Ba2Au5Ga3 (P-4m2) | DFT-r2SCAN | electrons per atom (filled shells, Ga 4p): 2.4 | band centre from the Fermi level (filled shells, Ga 4p): -3.08 eV
ordered Hf$_{0.5}$Zr$_{1.5}$Sn (#115) | DFT-r2SCAN | electrons per atom (filled shells, Hf 5d): 3.1 | band centre from the Fermi level (filled shells, Hf 5d): -1.58 eV | electrons per atom (filled shells, Zr 4d): 3.1 | band centre from the Fermi level (filled shells, Zr 4d): -1.59 eV | electrons per atom (filled shells, Sn 5s): 1.3 | band centre from the Fermi level (filled shells, Sn 5s): -7.94 eV
CaCu4P2 (P42/mnm) | DFT-r2SCAN | bulk modulus: 115 GPa
SrAu$_2$Zn$_2$ (#139) | DFT-r2SCAN | wavelength (dip in reflectance): 570 nm | reflectance (dip in reflectance): 68 %
CaLaAuZn (#216) | DFT-r2SCAN | states at Fermi level with spin-orbit coupling: 0.60 per eV per atom
LaInWO6 (P-31c) | DFT-r2SCAN | electrons per atom (filled shells, In 5p): 0.6 | band centre from the valence band top (filled shells, In 5p): -3.12 eV | electrons per atom (filled shells, W 5d): 3.0 | band centre from the valence band top (filled shells, W 5d): -4.00 eV | electrons per atom (filled shells, O 2p): 4.8 | band centre from the valence band top (filled shells, O 2p): -1.91 eV
monostrontium ruthenate (#194) | DFT-HSE06 | theoretical band gap: 0.53 eV [experiment: SrRuO3 (phase not stated): band gap = 0 eV (metallic, no gap)]
C14H16CdCl4N2 (P21/c) | r2SCAN+rVV10 | mean electron mass: 5.20 electron masses
triclinic Br5 Te4 U1 (#2) | r2SCAN+rVV10 | band centre from the valence band top (filled shells, Te 5p): -2.60 eV | electrons per atom (filled shells, Br 4p): 5.3 | band centre from the valence band top (filled shells, Br 4p): -2.54 eV
YPt$_4$In$_4$ (#194) | DFT-r2SCAN | field gradient Vzz (Y): -2.64 ×10²¹ V/m² | field gradient's asymmetry (Y): 0.00
CaMg$_6$Zr (#187) | DFT-r2SCAN | colour CIELAB (L*): 80 | colour CIELAB (a*): 0.00 | colour CIELAB (b*): -7 | colour CIELAB (C*): 7
MnHfTiO$_6$ (#102) | r2SCAN+U | energy above hull: 58 meV/atom | density: 6.48 g/cm³ | formation energy with spin-orbit coupling: -2.953 eV/atom